We ran HSE06 hybrid DFT on Ga2Mg2O5 in R3m and found that its average electron effective mass is 0.29 m_e.
When Nb3Ni8V in Immm is calculated with PET-OMat-S (machine-learned potential), the ΔE_f is -0.22 eV/atom.
When Cd2S3Se3Zn4 in P3m1 (+1% biaxial strain in (10-10), no Poisson relaxation) is calculated with Stillinger-Weber (force field), the strain energy E_s is 2.346 meV/atom and the mean in-plane stress σ_∥ (positive = tensile) is 1.641 GPa.
We ran r2SCAN meta-GGA on CaNbO6Sb in Cm and found that its static dielectric constant κ is 12.6.